Simulation summary

Compound	System	Functional	Remark	Result
gaseous TaCl2Br	name: bromodichlorotantalum	ωB97M-V//ωB97X-D3(BJ)	a ground state's spin is unsure	Ta 5d weight in the hole orbital created by vertical ionization 75 %; Br 4p weight in the hole orbital created by vertical ionization 15 %; Cl 3p weight in the hole orbital created by vertical ionization 5 %; share of the vertical-ionization hole orbital not accounted for by the isolated atoms' occupied shells 5 %; root-mean-square (RMS) radius of the orbital from which the electron is removed in vertical ionization 1.6 Å
gaseous Ta(OMe)4	name: tetramethoxotantalum	ωB97M-V//ωB97X-D3(BJ)	-	Ta 5d weight in the hole orbital created by vertical ionization 60 %; Ta 6s weight in the hole orbital created by vertical ionization 24 %; O 2p weight in the hole orbital created by vertical ionization 13 %; root-mean-square (RMS) radius of the orbital from which the electron is removed in vertical ionization 1.6 Å